Simulation summary

Formula, Space group, Theory, Remark, Formation energy [eV atom⁻¹]
tantalum niobium molybdenum carbide Ta5Nb2MoC8, "Pm, no. 6", r2SCAN+SOC, doubtful: it includes the strain energy of another functional's geometry, -0.28
Cd2La4O4PSb3Zn2, "Fmm2, no. 42", DFT (r2SCAN), doubtful: it includes the strain energy of another functional's geometry, -1.95
scandium palladium silicide Sc6PdSi2, "P-62m, no. 189", DFT (PBEsol), -, -0.61
Ta-Mo-Zn-Ga compound Ta2MoZnGa, "Pmc21, no. 26", SG4, -, -0.12